We ran SevenNet-0+D3(BJ) (machine-learned potential) on 2H-SiC (starting prototype: wurtzite) and found that its energy per atom referenced to the R3m structure is 5.64 meV per atom.